Simulation summary

Crystal & Symmetry & Functional & Rigidity modulus [GPa] & Young's modulus E [GPa] \\
\hline
α-zinc pyrophosphate & - & r²SCAN & 52 & 134 \\
ThMnSi$_{2}$ & Cmcm & r²SCAN & 73 & 176 \\
Y16Mo15O48Se & P-1 & r2SCAN+U & 66 & 177 \\
Cu$_{2}$MgIn$_{2}$S$_{5}$ & I$\bar{4}$2d & r2SCAN+rVV10 & 25 & 67 \\